Calculated properties

Crystal	System	Functional	Remark	Result
Σ7 (321)[-111] symmetric tilt grain boundary in rock-salt HfN	-	LAK + Landauer transport	the same calculation in r2SCAN missed its lab check on pure metals' clean boundaries	areal resistance 1.66 fΩ m²; average reflection probability R 65.6 %; area-normalised Landauer conductance, G/A 0.3946 ×10¹⁵ S/m²
the hcp Ru(0001) / 4 atomic planes of hcp Ti(0001) / CsCl-type RuAl(110) junction	listed from the bottom up, matched at 12:10:6 surface cells, strained by up to 3.7%, each crystal's close-packed rows turned from the last one's by 27° then 21°	r²SCAN + Landauer transport	this method missed its lab check on sharp joins of pure metals; an idealized interface	areal resistance 2.86 fΩ m²; mean electron reflection probability for incidence from the lower Ru 83.1 %; R̄ (incident from the upper RuAl) 79.2 %; area-normalised Landauer conductance, G/A 0.2836 ×10¹⁵ S/m²
bcc-W(110)/TiN/bcc-W(110) with a roughly 5 Å melt-quenched TiN layer	3 small samples computed, value for the lowest in energy, bottom layer written first and top layer last, close-packed atomic rows parallel	r²SCAN + Landauer transport	this method missed its lab check on sharp joins of pure metals; a learned potential made the glass; the film has reacted with the leads	areal resistance 3.54 fΩ m²; average reflection probability R 74.0 %; area-normalised Landauer conductance, G/A 0.2087 ×10¹⁵ S/m²